DFT results

At the WC level, Mg3Be3NiO8 (C2/m, #12) (remark: doubtful: it includes the strain energy of another functional's geometry) shows an energy of mixing from Mg6NiO8 and Be6NiO8 in the Fm-3m structure of 108.1 meV/atom.